DFT results

Be₂CoCl₆ in C2/c
functional: r2SCAN+U
n(Co 3d) per atom summed over filled states: 7.2
occupied Co 3d band center relative to the valence band maximum: -2.87 eV
n(Cl 3p) per atom summed over filled states: 5.4
occupied Cl 3p band center relative to the valence band maximum: -1.96 eV

Ti4AgGaC2 in P63/mmc
functional: r2SCAN
unscreened free-electron (Drude) plasma energy: 3.14 eV
smallest principal value of unscreened ħω_p: 1.54 eV
lowest plasmon energy: 13.23 eV
opaque-surface solar absorptance α_sol: 47 %
visible light transmittance of a 10 nm film: 29 %
spectral width of the indefinite-permittivity range: 0.00 eV

Bi₂IrS₄Br in C2/m
functional: r2SCAN shifted to the HSE06 gap + SOC
refractive index extrapolated to infinite wavelength: 3.21
ε_inf: 10.3
index of refraction at 589 nm: 3.94
optical anisotropy Δn in the long-wavelength limit: 0.638
birefringence at a wavelength of 589 nm: 0.928
energy at which direct absorption first reaches 1 per micrometre: 1.89 eV

Ag₂Se in Cmcm
functional: r2SCAN
⟨q_Bader⟩(Ag): 0.30 e
⟨q_Bader⟩(Se): -0.60 e